Calculated properties

crystal; space group; functional; lowest zone-centre optic mode frequency (negative when imaginary) [cm⁻¹]
Fe₃CoPd₄; C2/m; EAM (force field); 89.61
Hf₂Co₂Pt; P4/mbm; PBEsol; 58.76